Calculations on Os3RuMn [Pmma] with r2SCAN yield a formation energy of -0.04 eV per atom.